formula & symmetry & case & method & result \\
\hline
orthorhombic Ga$_4$Ag$_3$PdSrBa & I2$_1$2$_1$2$_1$, orthorhombic & +1.5% uniaxial strain along [001] & HSE & theoretical bandgap energy 0.0 eV \\
tetragonal CdSiN$_2$ & I$\bar{4}$2d, tetragonal & +2.4% biaxial strain in the (001) plane & GGA-PBEsol & electron band mass 0.30 m₀ \\
trigonal Nb$_4$Ca$_2$Ba$_3$O$_{15}$ & P3m1, trigonal & - & HSE & theoretical E$_g$^dir 4.142 eV \\
cubic RhLuLiSb & F$\bar{4}$3m, cubic & on the lattice of LiScRhSb & r2SCAN+SOC & hole effective mass m$_h$* harmonically averaged over directions 0.270 m₀ \\
InGaPAs & Pmm2 & - & HSE & theoretical bandgap energy 1.1 eV \\
trigonal BeHg$_5$S$_3$Se$_3$ & P3m1, trigonal & - & HSE & theoretical E$_g$^dir 0.235 eV \\
rhombohedral WTl$_6$O$_{12}$ & R$\bar{3}$, rhombohedral & +6.75% shear strain between [11-20] and [0001] & GGA-PBEsol & optical absorption threshold at 10 per micron 2.007 eV; reflectivity at 589 nm 29.41 %; real refractive index (589 nm) 3.252; extinction coefficient at 589 nm 0.591; real refractive index (193 nm) 1.792; extinction coefficient at 193 nm 0.833 \\
monoclinic Pd$_2$CoMn & C2/m, monoclinic & on the lattice of MnCoNi2 & r²SCAN & total magnetic moment per atom 1.5 Bohr magnetons per atom \\
monoclinic CdSr$_2$GeN & P2$_1$/m, monoclinic & -1% biaxial strain in the (001) plane & HSE & density of states within about 0.2 eV of the Fermi energy 0.347 states/eV per atom; strain energy 1.567 meV atom⁻¹; average in-plane stress (σ$_{xx}$ + σ$_{yy}$)/2 (tensile > 0) -1.065 GPa \\
orthorhombic Ta$_2$P & Pnma, orthorhombic & - & PET-OMat-S (machine-learned potential) & arithmetic mean of the Voigt and Reuss shear moduli 89.38 GPa; isotropic Young's modulus in the Voigt–Reuss–Hill (VRH) scheme 234.0 GPa; polycrystalline Poisson's ratio ν (Hill average) 0.309; longitudinal sound velocity v$_l$ (polycrystalline) 4.861 km/s; isotropic aggregate V$_S$ 2.557 km/s; Debye temperature from elastic constants 338.5 K \\
orthorhombic MnCuIn$_2$S$_4$ & Fmm2, orthorhombic & - & DFT-LDA & total magnetic moment per atom 0.5 Bohr magnetons per atom \\
orthorhombic BeSiN2 & Pna21 & +1.5% biaxial strain in the (001) plane, other dimensions held & HSE06+BSE & n at 589 nm including e–h interaction 2.151 \\